{"formula": "La4GeAsS2", "sg": "P2/m", "case": "neutral V_S center (site 2 of 2), relative to the pure elements, supercell of 32 atoms", "xc": "HSE06", "remark": "doubtful: it includes the strain energy of another functional's geometry", "formation energy [eV]": 5.0}
{"formula": "K6Pt3Ge2C16N18", "sg": "P1", "case": "dopants on mutually distant sites", "xc": "DSH", "theoretical widest gap near the Fermi level [eV]": 3.886, "theoretical gap between filled and empty levels [eV]": 3.886}
{"formula": "Sc4IrCu2Al", "sg": "R-3m", "xc": "PET-MAD-S 1.6 (machine-learned potential)", "elastic constant C44 [GPa]": 41.89, "Poisson's ratio (Hill average)": 0.289, "longitudinal speed of sound in a polycrystal [km/s]": 4.890, "transverse speed of sound in a polycrystal [km/s]": 2.663, "elastic Debye temperature [K]": 340.2}
{"formula": "nickel(II) telluride", "sg": "R3m", "case": "P_Te center, 1 in every 15 substituted", "xc": "r2SCAN+SOC", "remark": "doubtful: it includes the strain energy of another functional's geometry", "substitution energy [eV]": 0.0}
{"formula": "Sb3Se2", "sg": "R-3m", "xc": "r2SCAN+D3(BJ)", "density of states within about 0.4 eV of the Fermi level [states/eV per atom]": 0.490}
{"formula": "NiSnTe4", "sg": "P2/m", "case": "neutral Sn vacancy, 24-atom cell", "xc": "PBEsol", "density of states within about 0.4 eV of the Fermi level [states/eV per atom]": 0.548}
{"formula": "Y2OS2", "sg": "P2_1/c", "case": "(001) slab, d_slab = 10.1 Å", "xc": "GAM", "remark": "doubtful: it includes the strain energy of another functional's geometry", "surface energy [J/m²]": 0.6}
{"formula": "Al3PAs2", "sg": "C2", "xc": "r2SCAN", "theoretical widest gap near the Fermi level [eV]": 1.666, "theoretical gap between filled and empty levels [eV]": 1.666}
{"formula": "Mo2IrPt5", "sg": "Amm2", "xc": "HSE06", "remark": "doubtful: it includes the strain energy of another functional's geometry", "energy of mixing from MoIr3 and MoPt3 in the P63/mmc structure [meV/atom]": 32.13}
{"formula": "bismuth selenoiodide", "sg": "Pnma", "case": "Br_I center, 1 in every 8 substituted", "xc": "PBEsol", "substitution energy [eV]": -0.3}
{"formula": "CaMg2PAs", "sg": "P3m1", "case": "neutral Ca_i center, calculated in a cell of 30 atoms", "xc": "r2SCAN", "remark": "doubtful: the moment doesn't fit the electron count, so bands are partly filled on this k-mesh", "theoretical widest gap near the Fermi level [eV]": 1.450, "theoretical gap between filled and empty levels [eV]": 0.000}
{"formula": "In5PAs4", "sg": "I4/mmm", "case": "(001) slab, d_slab = 14.0 Å", "xc": "r2SCAN", "mean distance to the nearest neighbour [Å]": 2.785, "distance between the film's outermost nuclei [Å]": 11.34, "shortest distance between two atoms [Å]": 2.739}
{"formula": "Sr2Rh3Sb4", "sg": "Fmmm", "case": "(001) slab, d_slab = 19.9 Å", "xc": "HSEsol", "density of states within about 0.2 eV of the Fermi level [states/eV per atom]": 0.400}
{"formula": "BaGa2Ge2", "sg": "Cmcm", "case": "neutral V_Ba center, calculated in a cell of 30 atoms", "xc": "r2SCAN", "density of states within about 0.4 eV of the Fermi level [states/eV per atom]": 0.210}
{"formula": "Cs2OsCl5Br", "sg": "I4mm", "case": "S_Br center, 1 in every 4 substituted", "xc": "r2SCAN", "net spin moment of the cell [μB]": 9, "largest spin moment on one atom [μB]": 1.454}
{"formula": "CrB-type scandium monosilicide", "sg": "Cmcm", "case": "(100) slab, d_slab = 9.9 Å", "xc": "vdW-DF3-opt2", "density of states within about 0.2 eV of the Fermi level [states/eV per atom]": 0.849}